Task: estimate the PBEsol ΔSCF on r2SCAN+rVV10 geometries result for a surface Ti atom (bonded to 8 Si, and to Cl of the adsorbate; 0.1 Å above the adsorbate-free surface's top heavy atom; one of 2 alike) beside reacted SiH2Cl2 (split into SiH2 (on Si and Ti) and 2 × Cl (on Ti)) on bare TiSi2 (001) substrate (C54 phase) (adsorbed at an areal density of 0.64/nm²) (remark: its lab check passed, but had no case like this; the thin slab distorts; the surface is metastable, as it has a lower form; its calibration, in a metal, may not carry over; other products may be lower).
Answer: Fermi-referenced Ti 2p3/2 XPS binding energy calibrated to a single measured peak 454.17 eV

Q: What does r2SCAN ΔSCF on r2SCAN+rVV10 geometries give for a surface Ti atom (bonded to 5 N, and to F of the adsorbate; 0.1 Å below the adsorbate-free surface's top heavy atom; one of 4 alike) beside intact adsorbed HfF4 on bare TiN (100) substrate (adsorbed at an areal density of 0.86/nm²) (remark: its lab check passed, but had no case like this; its calibration, in a metal, may not carry over)?
A: The Fermi-referenced Ti 2p3/2 XPS binding energy calibrated to a single measured peak is 454.80 eV.